DFT results

r²SCAN gives Co6Hf4LiMg3 [#6] a ⟨dNN⟩ (Li site, 13-fold coordination) of 2.776 Å.